First-principles data

## HfSi2 in Pmmn, #59
DFT-r2SCAN results
ρ: 7.97 g/cm³
formation energy with respect to competing phases: 46 meV per atom
E_coh per atom: 5.76 eV atom⁻¹
total DOS at the Fermi energy: 0.26 per eV per atom
experiment: HfSi2 (Cmcm): density 8.03 g/cm³ (theoretical density)

## Pt3Tl2P in P6/mmm, #191
DFT-r2SCAN results
ρ: 13.67 g/cm³
formation energy with respect to competing phases: 90 meV per atom
E_coh per atom: 4.35 eV atom⁻¹
total DOS at the Fermi energy: 0.19 per eV per atom

## LaBiOSe2 in P4/nmm, #129
r²SCAN+rVV10 results
ρ: 6.96 g/cm³
formation energy with respect to competing phases: -7 meV per atom
E_coh per atom: 4.93 eV atom⁻¹

## ThSnCl6 in P-6, #174
r²SCAN+rVV10 results
ρ: 4.54 g/cm³
formation energy with respect to competing phases: 8 meV per atom
E_coh per atom: 4.28 eV atom⁻¹